Task: estimate the r2SCAN result for CdGa2O2 in P-3m1.
Answer: formation energy -1.1 eV per atom

Task: estimate the r2SCAN result for Ba2AgSbO5 in Cmmm.
Answer: net magnetic moment 0.0 μB per atom

Task: estimate the r2SCAN result for the antipolar orthorhombic zirconium dioxide (111) surface.
Answer: surface energy 1.5 J/m²
As measured, ZrO2 (amorphous) has a mean surface energy of 0.7 J/m² (surface enthalpy, derived from calorimetric data).

Q: What does r2SCAN give for BeRbSb in P-6m2?
A: The formation energy is -0.3 eV per atom.

Task: estimate the HSE06 result for LaNaO6Re2 in Pmc21.
Answer: largest atomic moment 1.21 μB, magnetisation 0.00 T and lead of parallel spins over the best other order -364 meV per magnetic atom

Task: estimate the HSE06+D3 result for cubic cadmium telluride in F-43m.
Answer: net magnetic moment 0.0 μB per atom

Q: What does r²SCAN+rVV10 give for silicon dioxide in P2?
A: The shear modulus is 24 GPa and the Young's modulus is 56 GPa.
Experiment gives SiO2 (amorphous, fused quartz) a Young's modulus of 73 GPa. Experiment gives SiO2 (amorphous, glass) a shear modulus of 31 GPa.

Task: estimate the r²SCAN+U+rVV10 result for F6Mn in P-1.
Answer: bulk modulus 21 GPa

Q: What does r²SCAN+U give for Cu3FeGaRh3O9 in P3m1?
A: The volume is 11 Å³ per atom.

Q: What does r2SCAN give for the (123) surface of AlPO4 in P42/m?
A: The surface energy is 0.5 J/m².

Task: estimate the r2SCAN result for BFe4Sm in P6/mmm.
Answer: volume 13 Å³ per atom

Task: estimate the r2SCAN result for Ga3LuO6 in Pbca.
Answer: density 6.77 g/cm³, energy above competing phases 66 meV/atom and cohesive energy 5.48 eV/atom